Task: estimate the DFT-r2SCAN result for SrPtF<sub>6</sub> (space group Fm-3m) ((001)-plane biaxial strain: +4.5%, cell clamped out of plane) (remark: doubtful).
Answer: electron effective mass 1.93 m_e

Task: estimate the DFT-PBEsol result for Cu<sub>3</sub>Al (space group Pm-3m) (at the lattice parameters of Ni<sub>3</sub>Al).
Answer: bulk modulus 232 GPa

Task: estimate the r2SCAN+SOC result for ordered Ag<sub>2</sub>Al<sub>0.5</sub>Ga<sub>0.5</sub> (space group Pmc2<sub>1</sub>).
Answer: density of states within about 0.4 eV of the Fermi level 0.223 states/eV per atom

Q: What does GW (G₀W₀@r2SCAN) give for scheelite-type hafnium germanate?
A: The calculated smallest direct gap is 6.728 eV.